[HSE06 on r2SCAN geometries] InP (F-43m) with Be on 6.25% of the In sites (1.2×10²¹ cm⁻³), periodic array of neutral dopants, at the undoped r2SCAN+rVV10 lattice, no spin-orbit coupling (remark: this method missed its lab check): Burstein–Moss shift of the undoped host at the same hole concentration in the rigid-band approximation = 0.536 eV, m_opt (pristine host, rigid-band model, equal hole density) = 0.522 m0, bare plasma frequency ωp of the pristine host under rigid-band p-type doping to the same carrier density = 1.80 eV
[TASK on r2SCAN geometries] W-doped SnO2 (P42/mnm, 6.25% of Sn sites substituted, 1.7×10²¹ cm⁻³), periodic dopants in charge state q = 0, undoped lattice parameters from r2SCAN, w/o SOC (remark: the same calculation in HSE06 missed its lab check; dopant states pin the Fermi level, so the carrier count is an estimate): Burstein–Moss shift ΔEBM (undoped host, rigid bands, same electron concentration) = 0.791 eV, optical effective mass m*_opt from rigidly filling the undoped host's conduction band with as many electrons = 0.339 m0, unscreened Drude plasma frequency of the pure host with equivalent rigid-band electron doping = 1.30 eV
[HSE06 on r2SCAN geometries] ZnO (P63mc) with La on 2.78% of the Zn sites (1.2×10²¹ cm⁻³), periodic array of neutral dopants, at the undoped r2SCAN lattice, no spin-orbit coupling (remark: this method missed its lab check): Burstein–Moss shift ΔEBM (undoped host, rigid bands, same electron concentration) = 1.320 eV, optical effective mass m*_opt from rigidly filling the undoped host's conduction band with as many electrons = 0.447 m0, unscreened Drude plasma frequency of the pure host with equivalent rigid-band electron doping = 1.90 eV
[TASK on r2SCAN geometries] tellurium-doped P6₃mc GaN with 2.08% substitution on the nitrogen sublattice (9.2×10²⁰ dopant atoms/cm³), periodic dopants in charge state q = 0, undoped lattice parameters from r2SCAN, w/o SOC (remark: the same calculation in HSE06 missed its lab check): Burstein–Moss shift ΔEBM (undoped host, rigid bands, same electron concentration) = 1.313 eV, optical effective mass m*_opt from rigidly filling the undoped host's conduction band with as many electrons = 0.406 m0, unscreened Drude plasma frequency of the pure host with equivalent rigid-band electron doping = 1.76 eV